First-principles data

| Compound | Space group | System | observed | Functional | Remark | Result |
|---|---|---|---|---|---|---|
| InF3 | R-3c | Zn substituting for In, 1 in 8 | - | r²SCAN | - | substitution energy 4.2 eV |
| Ga2AlSb3 | P1 | Cd substituting for Ga (site 2 of 4), 1 in 8 | - | SevenNet-l3i5 (machine-learned potential) | - | substitution energy 0.1 eV |
| orthorhombic AsBrSn$_2$ | Pmn2$_1$, No. 31 | - | - | rev-vdW-DF2 | - | unit-cell parameter a 4.180 angstrom; lattice parameter b 11.51 angstrom; cell parameter along the c axis 4.887 angstrom; ρ$_{calc}$ 5.538 g/cc; average nearest-neighbor distance ⟨d$_{NN}$⟩ 2.786 angstrom; mean spacing of neighbouring layers 11.51 angstrom |
| orthorhombic Ti$_{3}$Co$_{2}$NiSi$_{3}$ | Amm2 | - | - | PET-OMat-S (machine-learned potential) | - | heat of formation -0.8 eV per atom |
| rhombohedral Sc$_{2}$Te$_{3}$ | R$\bar{3}$m | two-dimensional (2D) nanosheet, 1 layer | - | vdW-DF-cx | - | electron band mass 0.47 m₀ |
| rhombohedral Sb$_{2}$SeTe$_{2}$ | R3m | - | - | r²SCAN+D3(BJ) | - | hole effective mass m$_{h}$* harmonically averaged over directions 0.226 m₀ |
| PbSi5 | P3m1 | (11-20) surface, 6.0 Å film | - | PBEsol | - | DOS within ~0.2 eV of E$_{F}$ 0.390 states/eV per atom |
| rhombohedral FeNiTi$_{2}$O$_{6}$ | R3 | - | - | PBE | doubtful | DOS within ~0.4 eV of E$_{F}$ 0.767 states/eV per atom; spin polarization P close to the Fermi level -32.98 % |
| Hf2Au | - | (110) film, about 9 Å thick, with Cu for the outermost Au | - | PBEsol | - | calculated E$_{g}$ 0.0 eV |
| 3R-MoS$_{2}$ | R3m | two-dimensional (2D) nanosheet, 1 layer | MoS2 (P63/mmc): electron affinity = 4 eV | LDA | - | conduction band minimum below the vacuum level 4.4 eV |
| NaTiO2 | R3m | neutral Ti vacancy, 28-atom cell, from the pure elements | - | PBEsol | - | defect formation energy 1.4 eV |
| (100) orthorhombic Mg$_{2}$SnO$_{4}$ surface | Pbam | 7.8 Å film | - | HSE06@PBE | - | conduction band minimum below the vacuum level 4.5 eV |
| strontianite (SrCO$_{3}$) | - | - | - | HSE06 | - | calculated minimum vertical band gap 6.399 eV |
| CuAl7 | P2/m | Ga substituting for Al (site 2 of 5), 1 in 28 | - | PBE+D3(BJ) | - | DOS within ~0.4 eV of E$_{F}$ 0.385 states/eV per atom |
| (10$\bar{1}$0) 6H-ZnS surface | - | 10.9 Å film | ZnS (zincblende, F-43m): electron affinity = 3.9 eV | PBE+D4 | - | conduction band minimum below the vacuum level 4.1 eV |
| (100) orthorhombic In$_{2}$Al$_{3}$P$_{5}$ surface | Imm2 | 6.0 Å film | - | HSE06@PBE | - | calculated E$_{g}$ 1.1 eV |